Computed values

WC gives Ta3V3Si2 (R32) (remark: doubtful: it includes the strain energy of another functional's geometry) a ΔE_mix vs. Pm-3n V3Si and Pm-3n Ta3Si of 32.11 meV per atom. MS1 predicts that Ta5VSi2 (P-4m2) (remark: doubtful: the cell and its end members may not have kept one structure) has a ΔE_mix vs. Pm-3n V3Si and Pm-3n Ta3Si of 21.98 meV per atom.